Crystal	Symmetry	System	Theory	Remark	Result
cubic Lu2Zr2S7	Fd-3m	-	HSE06 hybrid DFT	-	mass density 4.976 g/cc; average nearest-neighbor distance 2.588 Å; lattice parameter a 12.64 Å; average S-site bond length (first coordination sphere) 2.584 Å
orthorhombic Si4CGe3	Amm2	-	BEEF-vdW	-	volume per atom 19 Å^3/atom
orthorhombic Mo2SiGe3	Amm2	-	SCAN	-	formation energy -0.2 eV/atom
Ta2PtPd	Cmmm	+1% biaxial strain in the (001) plane	HSE06 hybrid DFT	-	DOS near EF (about ±0.2 eV) 0.485 states/eV per atom; avg. Fermi velocity vF 6.560 10⁵ m/s; direction-averaged in-plane stress σip (positive for tension) 5.149 GPa
Zr2AuC	P63/mmc	-	DFT (PBEsol)	-	lowest optical-branch frequency at the BZ center (negative for an imaginary mode) 46.69 1/cm; ρph(300 K) in the ab plane 39.67 μΩ-cm; c-axis resistivity due to electron-phonon scattering at 300 K 74.97 μΩ-cm; electron-phonon interaction constant lambda 0.730; electron mean free path λ (300 K) 2.542 nm
orthorhombic Ga5P2Sb3	Imm2	-	PET-MAD-S 1.6 (machine-learned potential)	-	formation energy -0.3 eV/atom
Hf2RhAu3	P4mm	+0.5% uniaxial strain along [110]	r2SCAN meta-GGA	-	mean transverse strain ε_trans -0.116 %
kesterite Ag2ZnSiS4	-	+1.6% [110] uniaxial strain	HISS	without LO-TO splitting	ω_max(Γ) 524 1/cm
Hg2Pb2AsP2Sb	C2	-	DFT (PBEsol)	-	DOS near EF (about ±0.2 eV) 0.140 states/eV per atom; Hill-averaged shear modulus GH 16.89 GPa; Young's modulus (Voigt–Reuss–Hill average) 45.53 GPa; Poisson's ratio (Voigt–Reuss–Hill average) 0.348; isotropic aggregate VP 3.089 km/s; speed of sound (shear waves, polycrystal) 1.492 km/s
Heusler Fe2MnGa	-	-	HSE12s	not the ground state	DOS near EF (about ±0.2 eV) 0.497 states/eV per atom; electron spin polarization in an energy window around EF -66.03 %; maximum local spin moment 4.311 Bohr magnetons
monoclinic CsHF	C2/m	-0.75% [100] uniaxial strain	r2SCAN meta-GGA	-	lowest optical-branch frequency at the BZ center (negative for an imaginary mode) 33.85 1/cm; mean electronic dielectric constant ε∞ 2.067; mean long-wavelength refractive index 1.438
tetragonal In2STe2	I41md	-	HSE06 hybrid DFT	-	lattice parameter a 7.888 Å; unit cell dimension c 13.26 Å; mass density 4.161 g/cc; average nearest-neighbor distance 2.574 Å; mean separation ⟨d⟩ between sulfur and its 2 closest neighbors 2.419 Å
monoclinic Fr4SeS5	Cm	-	r2SCAN meta-GGA	-	lowest optical-branch frequency at the BZ center (negative for an imaginary mode) 22.07 1/cm; mean electronic dielectric constant ε∞ 3.745; mean long-wavelength refractive index 1.935
monoclinic Pb5STe4	C2/m	-	optB88-vdW	-	formation energy -0.5 eV/atom
CdAl4P4Te	R3m	+2% uniaxial strain along [11-20]	r2SCAN meta-GGA	-	volume per atom 23 Å^3/atom
monoclinic CoSnSi	P21/m	-	HISS	-	DOS near EF (about ±0.2 eV) 0.225 states/eV per atom